Computed values

[rev-vdW-DF2] reaction 5 TaCl5(g) + 25/4 N2H4(g) → Ta5N6(s) + 13/4 N2(g) + 25 HCl(g) (remark: this method missed its lab check, putting depositions too far uphill): E_elec(products) − E_elec(reactants) = 4.46 eV, free energy of reaction, ΔG_r, at 200 °C and a partial pressure of 1 bar for each gas = -8.63 eV, free energy of reaction, ΔG_r, at 300 °C and a partial pressure of 1 bar for each gas = -10.74 eV, free energy of reaction, ΔG_r, at 400 °C and a partial pressure of 1 bar for each gas = -12.88 eV
[r²SCAN+rVV10//rev-vdW-DF2] reaction 1/2 [RhCl(PF3)2]2(g) + 1/6 B2H6(g) → Rh(s) + 1/3 BCl3(g) + 2 PF3(g) + 1/2 H2(g) (remark: this method missed its lab check, putting depositions too far uphill): E_elec(products) − E_elec(reactants) = 1.18 eV, free energy of reaction, ΔG_r, at 200 °C and a partial pressure of 1 bar for each gas = -0.60 eV, free energy of reaction, ΔG_r, at 300 °C and a partial pressure of 1 bar for each gas = -0.93 eV, free energy of reaction, ΔG_r, at 400 °C and a partial pressure of 1 bar for each gas = -1.25 eV
[RPBE//rev-vdW-DF2] reaction Ru(cymene)(tmm)(g) + 14 (CH3)2NNH2(g) → Ru(s) + 14 CH3NCH2(g) + 14 HCN(g) + 24 H2(g), cymene: p-cymene, tmm: trimethylenemethane (remark: this method missed its lab check, putting depositions too far uphill): E_elec(products) − E_elec(reactants) = 20.11 eV, free energy of reaction, ΔG_r, at 200 °C and a partial pressure of 1 bar for each gas = -12.53 eV, free energy of reaction, ΔG_r, at 300 °C and a partial pressure of 1 bar for each gas = -17.88 eV, free energy of reaction, ΔG_r, at 400 °C and a partial pressure of 1 bar for each gas = -23.30 eV
[rev-vdW-DF2] the reaction 2 [AlCl3]2(g) + 1/2 [ScCl3]2(g) + 6 H2(g) → Al3Sc(s) + AlCl3(g) + 12 HCl(g) (remark: this method missed its lab check, putting depositions too far uphill): E_elec(products) − E_elec(reactants) = 14.93 eV, free energy of reaction, ΔG_r, at 200 °C and a partial pressure of 1 bar for each gas = 11.76 eV, free energy of reaction, ΔG_r, at 300 °C and a partial pressure of 1 bar for each gas = 11.12 eV, free energy of reaction, ΔG_r, at 400 °C and a partial pressure of 1 bar for each gas = 10.48 eV
[optB88-vdW//rev-vdW-DF2] the reaction Ni(dmap)2(g) + Si2H6(g) → NiSi2(s) + CH3N(CH3)CH2C(CH3)O(g) + CH3CHCH2(g) + CH3NCH2(g) + 3 H2(g) + H2O(g), dmap: 1-dimethylamino-2-propoxide (remark: this method missed its lab check, putting depositions too far uphill): E_elec(products) − E_elec(reactants) = 0.39 eV, free energy of reaction, ΔG_r, at 200 °C and a partial pressure of 1 bar for each gas = -3.76 eV, free energy of reaction, ΔG_r, at 300 °C and a partial pressure of 1 bar for each gas = -4.54 eV, free energy of reaction, ΔG_r, at 400 °C and a partial pressure of 1 bar for each gas = -5.32 eV
[optB88-vdW//rev-vdW-DF2] reaction 1/5 Mo3Si(s) + MoCl4(g) → 8/5 MoCl2(s) + 1/5 SiCl4(g) (remark: this method missed its lab check, putting depositions too far uphill): E_elec(products) − E_elec(reactants) = -2.41 eV, free energy of reaction, ΔG_r, at 200 °C and a partial pressure of 1 bar for each gas = -1.40 eV, free energy of reaction, ΔG_r, at 300 °C and a partial pressure of 1 bar for each gas = -1.20 eV, free energy of reaction, ΔG_r, at 400 °C and a partial pressure of 1 bar for each gas = -1.01 eV
[rev-vdW-DF2] the reaction MoO2I2(g) + Si2H6(g) → Mo(s) + 2 SiO(g) + 3 H2(g) + 2 I(g) (remark: this method missed its lab check, putting depositions too far uphill): E_elec(products) − E_elec(reactants) = 5.33 eV, free energy of reaction, ΔG_r, at 200 °C and a partial pressure of 1 bar for each gas = 2.42 eV, free energy of reaction, ΔG_r, at 300 °C and a partial pressure of 1 bar for each gas = 1.85 eV, free energy of reaction, ΔG_r, at 400 °C and a partial pressure of 1 bar for each gas = 1.28 eV
[RPBE//rev-vdW-DF2] reaction IrCl(CO)3(g) → Ir(s) + 1/2 Cl2(g) + 3 CO(g) (remark: this method missed its lab check, putting depositions too far uphill): E_elec(products) − E_elec(reactants) = 2.94 eV, free energy of reaction, ΔG_r, at 200 °C and a partial pressure of 1 bar for each gas = 1.19 eV, free energy of reaction, ΔG_r, at 300 °C and a partial pressure of 1 bar for each gas = 0.85 eV, free energy of reaction, ΔG_r, at 400 °C and a partial pressure of 1 bar for each gas = 0.53 eV
[optB88-vdW//rev-vdW-DF2] the reaction NbF5(g) + 13/4 Si3H8(g) → NbSi2(s) + 5/4 SiF4(g) + 13/2 SiH4(g) (remark: this method missed its lab check, putting depositions too far uphill): E_elec(products) − E_elec(reactants) = -3.86 eV, free energy of reaction, ΔG_r, at 200 °C and a partial pressure of 1 bar for each gas = -5.18 eV, free energy of reaction, ΔG_r, at 300 °C and a partial pressure of 1 bar for each gas = -5.42 eV, free energy of reaction, ΔG_r, at 400 °C and a partial pressure of 1 bar for each gas = -5.65 eV
[optB88-vdW//rev-vdW-DF2] reaction Rh(acac)(CO)2(g) + Al(C2H5)3(g) → RhAl(s) + CH3CCC(CH3)O(g) + CH3CHO(g) + 2 C2H4(g) + 2 CO(g) + 2 H2(g), acac: acetylacetonate (remark: this method missed its lab check, putting depositions too far uphill): E_elec(products) − E_elec(reactants) = 4.02 eV, free energy of reaction, ΔG_r, at 200 °C and a partial pressure of 1 bar for each gas = -0.75 eV, free energy of reaction, ΔG_r, at 300 °C and a partial pressure of 1 bar for each gas = -1.60 eV, free energy of reaction, ΔG_r, at 400 °C and a partial pressure of 1 bar for each gas = -2.44 eV
[optB88-vdW//rev-vdW-DF2] Co(CO)4(g) + 2/3 Si3H8(g) → CoSi2(s) + 4 CO(g) + 8/3 H2(g) (remark: this method missed its lab check, putting depositions too far uphill): E_elec(products) − E_elec(reactants) = 0.71 eV, free energy of reaction, ΔG_r, at 200 °C and a partial pressure of 1 bar for each gas = -2.32 eV, free energy of reaction, ΔG_r, at 300 °C and a partial pressure of 1 bar for each gas = -2.88 eV, free energy of reaction, ΔG_r, at 400 °C and a partial pressure of 1 bar for each gas = -3.45 eV
[r²SCAN+rVV10//rev-vdW-DF2] the reaction 2/3 Ru3(CO)12(g) + 3 SiH4(g) → Ru2Si3(s) + 8 CO(g) + 6 H2(g) (remark: this method missed its lab check, putting depositions too far uphill): E_elec(products) − E_elec(reactants) = 3.20 eV, free energy of reaction, ΔG_r, at 200 °C and a partial pressure of 1 bar for each gas = -3.92 eV, free energy of reaction, ΔG_r, at 300 °C and a partial pressure of 1 bar for each gas = -5.27 eV, free energy of reaction, ΔG_r, at 400 °C and a partial pressure of 1 bar for each gas = -6.61 eV